Calculated properties

perovskite phase of SrTiO3, (001) film clamped to the lattice of LaNiO3, space group I4cm, pseudocubic axes a ≤ b, single domain at 0 K and fixed strain
functional: r2SCAN+rVV10 with PBEsol's Born charges and ε∞
remark: this method missed its lab check; the cell is polar, so this may be a frozen ferroelectric's response; r2SCAN+rVV10 missed a lab check of how strain shifts anatase's soft mode; omits the quantum motion that keeps real SrTiO3 non-polar
out-of-plane ΔP at 1 MV/cm (softer polarity): 5.05 μC cm⁻²
energy density ∫E dP on charging to 1 MV/cm in the softer of the two out-of-plane directions: 2.72 J/cm³